First-principles data

Formula  Space group  Theory  Remark  Density of states within about 0.4 eV of the Fermi level [states/eV per atom]
RhCuAl6  P4/mmm  DFT (PBE)  doubtful  0.402